Calculated properties

The (10-2) surface plane of AgZnNiF6 (silver zinc nickel fluoride) (C2/c) (terminated by F over 2 F, F, AgZnNi and 2 F) was studied in r²SCAN+U, where its empty surface state depth below EC equals 0.50 eV and its average surface stress (fxx + fyy)/2 (positive in tension) equals 0.5 N/m.
Within r2SCAN, a (111)-oriented copper monofluorophosphate surface (P-1) (terminated by OF over Cu) is found to have an empty surface state depth below EC of 0.53 eV and an average surface stress (fxx + fyy)/2 (positive in tension) of 0.7 N/m.